First-principles data

Mn2Zn3Sb4 (R3m) | r2SCAN+rVV10 | largest atomic moment 3.89 μB | magnetisation 0.00 T | size of the spin polarisation at Fermi level 0.00 % | lead of parallel spins over the best other order -23 meV per magnetic atom
V5FeNi2 (P-4m2, #115) | r²SCAN | largest atomic moment 2.35 μB | magnetisation 0.00 T | size of the spin polarisation at Fermi level 0.00 % | lead of parallel spins over the best other order -31 meV per magnetic atom
MgMn3Ni4 (P4/mmm, #123) | r²SCAN | largest atomic moment 3.79 μB | magnetisation 1.69 T | size of the spin polarisation at Fermi level 2 % | lead of parallel spins over the best other order 60 meV per magnetic atom
CoGa2VTe6 (P2/m, #10) | r2SCAN+rVV10 (remark: the magnetic order is undecided) | largest atomic moment 2.27 μB | magnetisation 0.00 T | size of the spin polarisation at Fermi level 0.00 % | lead of parallel spins over the best other order -1 meV per magnetic atom
trichromium dicarbide (Pnma, #62) | r²SCAN | largest atomic moment 1.64 μB | magnetisation 0.00 T | size of the spin polarisation at Fermi level 0.00 %
NdCuO3 (Imma, #74) | r2SCAN+U (remark: 4f moments left out) | largest atomic moment 0.81 μB | magnetisation 0.00 T | lead of parallel spins over the best other order -205 meV per magnetic atom
Nb3Cr2In (P63/mmc, #194) | r²SCAN | largest atomic moment 2.80 μB | magnetisation 0.00 T | size of the spin polarisation at Fermi level 0.00 % | lead of parallel spins over the best other order -42 meV per magnetic atom
FeScTiO5 (P-1) | r2SCAN+U | largest atomic moment 3.77 μB | magnetisation 0.00 T | lead of parallel spins over the best other order -135.1 meV per magnetic atom
ScCr2As2 (Cmcm, #63) | r2SCAN+rVV10 | largest atomic moment 3.29 μB | magnetisation 0.02 T | size of the spin polarisation at Fermi level 39 % | lead of parallel spins over the best other order -262 meV per magnetic atom
Cr8GaGe3C4 (Pmm2) | r²SCAN | largest atomic moment 2.08 μB | magnetisation 0.07 T | size of the spin polarisation at Fermi level 11 % | lead of parallel spins over the best other order -58 meV per magnetic atom
SrMoO3 (Imma) | r²SCAN | largest atomic moment 0.80 μB | magnetisation 0.00 T | lead of parallel spins over the best other order -109 meV per magnetic atom
MnFeO3 (C2/m, #12) | r2SCAN+U | largest atomic moment 3.63 μB | magnetisation 0.00 T | lead of parallel spins over the best other order -194 meV per magnetic atom